{"formula": "Zn2Cu3Ge", "sg": "R-3m", "case": "on the lattice of Mg2Cu3Ge", "xc": "DFT-PBEsol", "DOS within ~0.2 eV of E_F [states/eV per atom]": 0.291, "direction-averaged Drude plasma frequency [eV]": 6.201, "intraband plasma energy for polarisation parallel to the basal plane [eV]": 6.081, "Drude plasma frequency for light polarized along c [eV]": 6.436, "ρ × λ (directional average) [10⁻¹⁶ Ω m²]": 11.99, "in-plane ρ_0 × λ (⊥ c) [10⁻¹⁶ Ω m²]": 12.66}